When Ge(C7H4O3)(OH)4²⁻ (aq) (octahedral, singlet, ligand bound by 1 carboxyl O and 1 phenolic O; ligand, in any protonation state: salicylate) is calculated with ωB97M-V/SMD//B3LYP-D4 with no outer waters, the partial charge on Ge from IAO population analysis is 1.66 e, the intrinsic atomic orbital charge on the salicylate ligand is -1.35 e, the mean IAO partial charge on the OH ligands is -0.58 e and the IAO charge on the most positive H is 0.380 e.